- Bi2GeTe4 (space group R-3m): AMSET without the carriers' screening of phonons (r²SCAN's bands fitted to HSE06's, with spin-orbit coupling) relative contribution of polar optical phonons to electron scattering in the pure crystal at 900 K 93 %, ratio of the maximum n-type power factor along the best axis to the worst-axis power factor at the same carrier concentration (AMSET, 900 K) 1.6, maximum n-type power factor along the best axis at 900 K (AMSET) 24.3 μW/(cm K²), AMSET n-type conductivity at 900 K for n = 10¹⁹ cm⁻³ 282 S/cm, AMSET carrier mobility at an n-type doping level of 10¹⁹ cm⁻³ and T = 900 K 49 cm² V⁻¹ s⁻¹
- Y<sub>3</sub>AlS<sub>6</sub> (space group Cmc2<sub>1</sub>, no. 36): AMSET without the carriers' screening of phonons (r²SCAN's bands fitted to HSE06's, with spin-orbit coupling) relative contribution of polar optical phonons to electron scattering in the pure crystal at 900 K 96 %, ratio of the maximum n-type power factor along the best axis to the worst-axis power factor at the same carrier concentration (AMSET, 900 K) 3.4, maximum n-type power factor along the best axis at 900 K (AMSET) 8.5 μW/(cm K²), AMSET n-type conductivity at 900 K for n = 10¹⁹ cm⁻³ 4 S/cm, AMSET carrier mobility at an n-type doping level of 10¹⁹ cm⁻³ and T = 900 K 3 cm² V⁻¹ s⁻¹
- Ga<sub>3</sub>O<sub>3</sub>(AsO<sub>4</sub>) (space group R3m, no. 160): AMSET without the carriers' screening of phonons (r²SCAN's bands fitted to HSE06's, with spin-orbit coupling) relative contribution of polar optical phonons to electron scattering in the pure crystal at 900 K 97 %, ratio of the maximum n-type power factor along the best axis to the worst-axis power factor at the same carrier concentration (AMSET, 900 K) 1.0, maximum n-type power factor along the best axis at 900 K (AMSET) 2.3 μW/(cm K²), AMSET n-type conductivity at 900 K for n = 10¹⁹ cm⁻³ 19 S/cm, AMSET carrier mobility at an n-type doping level of 10¹⁹ cm⁻³ and T = 900 K 12 cm² V⁻¹ s⁻¹
- ordered Cd<sub>0.25</sub>Zn<sub>0.75</sub>O (space group P-43m, no. 215): AMSET without the carriers' screening of phonons (r²SCAN's bands fitted to HSE06's, with spin-orbit coupling) relative contribution of polar optical phonons to electron scattering in the pure crystal at 900 K 89 %, ratio of the maximum n-type power factor along the best axis to the worst-axis power factor at the same carrier concentration (AMSET, 900 K) 1.0, maximum n-type power factor along the best axis at 900 K (AMSET) 4.1 μW/(cm K²), AMSET n-type conductivity at 900 K for n = 10¹⁹ cm⁻³ 49 S/cm, AMSET carrier mobility at an n-type doping level of 10¹⁹ cm⁻³ and T = 900 K 30 cm² V⁻¹ s⁻¹
- Cd4BeSe5 (space group I-4): AMSET without the carriers' screening of phonons (r²SCAN's bands fitted to HSE06's, with spin-orbit coupling) relative contribution of polar optical phonons to electron scattering in the pure crystal at 900 K 96 %, ratio of the maximum n-type power factor along the best axis to the worst-axis power factor at the same carrier concentration (AMSET, 900 K) 1.0, maximum n-type power factor along the best axis at 900 K (AMSET) 4.5 μW/(cm K²), AMSET n-type conductivity at 900 K for n = 10¹⁹ cm⁻³ 99 S/cm, AMSET carrier mobility at an n-type doping level of 10¹⁹ cm⁻³ and T = 900 K 62 cm² V⁻¹ s⁻¹
- Ba2ZnGe2O7 (space group P-421m): AMSET without the carriers' screening of phonons (r²SCAN's bands fitted to HSE06's, with spin-orbit coupling) relative contribution of polar optical phonons to electron scattering in the pure crystal at 900 K 99 %, ratio of the maximum n-type power factor along the best axis to the worst-axis power factor at the same carrier concentration (AMSET, 900 K) 1.2, maximum n-type power factor along the best axis at 900 K (AMSET) 2.1 μW/(cm K²), AMSET n-type conductivity at 900 K for n = 10¹⁹ cm⁻³ 10 S/cm, AMSET carrier mobility at an n-type doping level of 10¹⁹ cm⁻³ and T = 900 K 6 cm² V⁻¹ s⁻¹
- CdSnO3 (space group Pnma): AMSET without the carriers' screening of phonons (r²SCAN's bands fitted to HSE06's, with spin-orbit coupling) relative contribution of polar optical phonons to electron scattering in the pure crystal at 900 K 99 %, ratio of the maximum n-type power factor along the best axis to the worst-axis power factor at the same carrier concentration (AMSET, 900 K) 1.0, maximum n-type power factor along the best axis at 900 K (AMSET) 2.3 μW/(cm K²), AMSET n-type conductivity at 900 K for n = 10¹⁹ cm⁻³ 30 S/cm, AMSET carrier mobility at an n-type doping level of 10¹⁹ cm⁻³ and T = 900 K 19 cm² V⁻¹ s⁻¹
- BiZn<sub>2</sub>VO<sub>6</sub> (space group P-1, no. 2): AMSET without the carriers' screening of phonons (r²SCAN's bands fitted to HSE06's, with spin-orbit coupling) relative contribution of polar optical phonons to electron scattering in the pure crystal at 900 K 99 %, ratio of the maximum n-type power factor along the best axis to the worst-axis power factor at the same carrier concentration (AMSET, 900 K) 4.4, maximum n-type power factor along the best axis at 900 K (AMSET) 2.6 μW/(cm K²), AMSET n-type conductivity at 900 K for n = 10¹⁹ cm⁻³ 0.00 S/cm, AMSET carrier mobility at an n-type doping level of 10¹⁹ cm⁻³ and T = 900 K 0.0 cm² V⁻¹ s⁻¹
- Y<sub>4</sub>In<sub>4</sub>O<sub>11</sub> (space group P1, no. 1): AMSET without the carriers' screening of phonons (r²SCAN's bands fitted to HSE06's, with spin-orbit coupling) relative contribution of polar optical phonons to electron scattering in the pure crystal at 900 K 95 %, ratio of the maximum n-type power factor along the best axis to the worst-axis power factor at the same carrier concentration (AMSET, 900 K) 133.3, maximum n-type power factor along the best axis at 900 K (AMSET) 8.1 μW/(cm K²), AMSET n-type conductivity at 900 K for n = 10¹⁹ cm⁻³ 3 S/cm, AMSET carrier mobility at an n-type doping level of 10¹⁹ cm⁻³ and T = 900 K 2 cm² V⁻¹ s⁻¹
- Rb<sub>2</sub>Sn<sub>2</sub>O<sub>3</sub> (space group I2<sub>1</sub>3, no. 199): AMSET without the carriers' screening of phonons (r²SCAN's bands fitted to HSE06's, with spin-orbit coupling) relative contribution of polar optical phonons to electron scattering in the pure crystal at 900 K 99 %, ratio of the maximum n-type power factor along the best axis to the worst-axis power factor at the same carrier concentration (AMSET, 900 K) 1.0, maximum n-type power factor along the best axis at 900 K (AMSET) 9.8 μW/(cm K²), AMSET n-type conductivity at 900 K for n = 10¹⁹ cm⁻³ 9 S/cm, AMSET carrier mobility at an n-type doping level of 10¹⁹ cm⁻³ and T = 900 K 5 cm² V⁻¹ s⁻¹
- MgSbO<sub>3</sub> (space group R3, no. 146): AMSET without the carriers' screening of phonons (r²SCAN's bands fitted to HSE06's, with spin-orbit coupling) relative contribution of polar optical phonons to electron scattering in the pure crystal at 900 K 98 %, ratio of the maximum n-type power factor along the best axis to the worst-axis power factor at the same carrier concentration (AMSET, 900 K) 2.5, maximum n-type power factor along the best axis at 900 K (AMSET) 3.0 μW/(cm K²), AMSET n-type conductivity at 900 K for n = 10¹⁹ cm⁻³ 4 S/cm, AMSET carrier mobility at an n-type doping level of 10¹⁹ cm⁻³ and T = 900 K 2 cm² V⁻¹ s⁻¹
- ZnSnF4 (space group P-1): AMSET without the carriers' screening of phonons (r²SCAN's bands fitted to HSE06's, with spin-orbit coupling) relative contribution of polar optical phonons to electron scattering in the pure crystal at 900 K 99 %, ratio of the maximum n-type power factor along the best axis to the worst-axis power factor at the same carrier concentration (AMSET, 900 K) 2.5, maximum n-type power factor along the best axis at 900 K (AMSET) 3.0 μW/(cm K²), AMSET n-type conductivity at 900 K for n = 10¹⁹ cm⁻³ 3 S/cm, AMSET carrier mobility at an n-type doping level of 10¹⁹ cm⁻³ and T = 900 K 2 cm² V⁻¹ s⁻¹
- WTeS (space group P-3m1, no. 164): AMSET without the carriers' screening of phonons (r²SCAN's bands fitted to HSE06's, with spin-orbit coupling) relative contribution of polar optical phonons to electron scattering in the pure crystal at 900 K 55 %, ratio of the maximum n-type power factor along the best axis to the worst-axis power factor at the same carrier concentration (AMSET, 900 K) 6.1, maximum n-type power factor along the best axis at 900 K (AMSET) 102.6 μW/(cm K²), AMSET n-type conductivity at 900 K for n = 10¹⁹ cm⁻³ 47 S/cm, AMSET carrier mobility at an n-type doping level of 10¹⁹ cm⁻³ and T = 900 K 25 cm² V⁻¹ s⁻¹
- Cu<sub>2</sub>Al<sub>2</sub>SeS<sub>3</sub> (space group C2, no. 5): AMSET without the carriers' screening of phonons (r²SCAN's bands fitted to HSE06's, with spin-orbit coupling) relative contribution of polar optical phonons to electron scattering in the pure crystal at 900 K 96 %, ratio of the maximum n-type power factor along the best axis to the worst-axis power factor at the same carrier concentration (AMSET, 900 K) 1.1, maximum n-type power factor along the best axis at 900 K (AMSET) 19.3 μW/(cm K²), AMSET n-type conductivity at 900 K for n = 10¹⁹ cm⁻³ 56 S/cm, AMSET carrier mobility at an n-type doping level of 10¹⁹ cm⁻³ and T = 900 K 35 cm² V⁻¹ s⁻¹
- CdI2-type silicon disulfide: AMSET without the carriers' screening of phonons (r²SCAN's bands fitted to HSE06's, with spin-orbit coupling) relative contribution of polar optical phonons to electron scattering in the pure crystal at 900 K 80 %, ratio of the maximum n-type power factor along the best axis to the worst-axis power factor at the same carrier concentration (AMSET, 900 K) 19.4, maximum n-type power factor along the best axis at 900 K (AMSET) 47.2 μW/(cm K²), AMSET n-type conductivity at 900 K for n = 10¹⁹ cm⁻³ 28 S/cm, AMSET carrier mobility at an n-type doping level of 10¹⁹ cm⁻³ and T = 900 K 18 cm² V⁻¹ s⁻¹
- TlIn<sub>5</sub>S<sub>7</sub> (space group P2<sub>1</sub>/m, no. 11): AMSET without the carriers' screening of phonons (r²SCAN's bands fitted to HSE06's, with spin-orbit coupling) relative contribution of polar optical phonons to electron scattering in the pure crystal at 900 K 98 %, ratio of the maximum n-type power factor along the best axis to the worst-axis power factor at the same carrier concentration (AMSET, 900 K) 13.0, maximum n-type power factor along the best axis at 900 K (AMSET) 15.4 μW/(cm K²), AMSET n-type conductivity at 900 K for n = 10¹⁹ cm⁻³ 14 S/cm, AMSET carrier mobility at an n-type doping level of 10¹⁹ cm⁻³ and T = 900 K 8 cm² V⁻¹ s⁻¹
- HgGeN2 (space group Pna21): AMSET without the carriers' screening of phonons (r²SCAN's bands fitted to HSE06's, with spin-orbit coupling) relative contribution of polar optical phonons to electron scattering in the pure crystal at 900 K 98 %, ratio of the maximum n-type power factor along the best axis to the worst-axis power factor at the same carrier concentration (AMSET, 900 K) 1.3, maximum n-type power factor along the best axis at 900 K (AMSET) 5.1 μW/(cm K²), AMSET n-type conductivity at 900 K for n = 10¹⁹ cm⁻³ 105 S/cm, AMSET carrier mobility at an n-type doping level of 10¹⁹ cm⁻³ and T = 900 K 65 cm² V⁻¹ s⁻¹
- Al8SbAs7 (space group F-43m): AMSET without the carriers' screening of phonons (r²SCAN's bands fitted to HSE06's, with spin-orbit coupling) relative contribution of polar optical phonons to electron scattering in the pure crystal at 900 K 96 %, ratio of the maximum n-type power factor along the best axis to the worst-axis power factor at the same carrier concentration (AMSET, 900 K) 1.0, maximum n-type power factor along the best axis at 900 K (AMSET) 27.4 μW/(cm K²), AMSET n-type conductivity at 900 K for n = 10¹⁹ cm⁻³ 98 S/cm, AMSET carrier mobility at an n-type doping level of 10¹⁹ cm⁻³ and T = 900 K 61 cm² V⁻¹ s⁻¹
- Bi<sub>2</sub>CdO<sub>2</sub>Se<sub>2</sub> (space group P4<sub>2</sub>/nmc, no. 137): AMSET without the carriers' screening of phonons (r²SCAN's bands fitted to HSE06's, with spin-orbit coupling) relative contribution of polar optical phonons to electron scattering in the pure crystal at 900 K 96 %, ratio of the maximum n-type power factor along the best axis to the worst-axis power factor at the same carrier concentration (AMSET, 900 K) 10.0, maximum n-type power factor along the best axis at 900 K (AMSET) 10.9 μW/(cm K²), AMSET n-type conductivity at 900 K for n = 10¹⁹ cm⁻³ 21 S/cm, AMSET carrier mobility at an n-type doping level of 10¹⁹ cm⁻³ and T = 900 K 13 cm² V⁻¹ s⁻¹